Simulation summary

We ran r2SCAN on rhombohedral Pd12Cu6Sn [#148] and found that its D(EF) with spin-orbit interaction is 0.54 per eV per atom. We ran r2SCAN on hexagonal ZrPtIn [#190] and found that its D(EF) with spin-orbit interaction is 0.26 per eV per atom. We ran r2SCAN on Mg4RuIrSi2 [P-6m2] and found that its D(EF) with spin-orbit interaction is 0.44 per eV per atom and its cohesion energy calculated with SO coupling is 4.06 eV atom⁻¹. When tetragonal LaZrTiIr2 [#119] is calculated with r2SCAN, the D(EF) with spin-orbit interaction is 0.91 per eV per atom and the cohesion energy calculated with SO coupling is 6.21 eV atom⁻¹. When tetragonal SrIrIn5 [#123] is calculated with r2SCAN, the D(EF) with spin-orbit interaction is 0.31 per eV per atom. When hexagonal Ta6NiSn2 [#189] is calculated with r2SCAN, the D(EF) with spin-orbit interaction is 0.55 per eV per atom. When orthorhombic Hf3Mo2Zn [#65] is calculated with r2SCAN, the D(EF) with spin-orbit interaction is 0.84 per eV per atom. When Ba2PtBi5 [I4mm] is calculated with r²SCAN+rVV10, the D(EF) with spin-orbit interaction is 0.46 per eV per atom. We ran r2SCAN on trigonal BaSn2 [#164] and found that its D(EF) with spin-orbit interaction is 0.03 per eV per atom. When monoclinic PdAu2Ga8 [#12] is calculated with r2SCAN, the D(EF) with spin-orbit interaction is 0.31 per eV per atom. We ran r2SCAN on tetragonal TiTa2W [#123] and found that its D(EF) with spin-orbit interaction is 0.99 per eV per atom and its cohesion energy calculated with SO coupling is 6.83 eV atom⁻¹. When CaPtIn5 [P4/mmm] is calculated with r2SCAN, the D(EF) with spin-orbit interaction is 0.33 per eV per atom.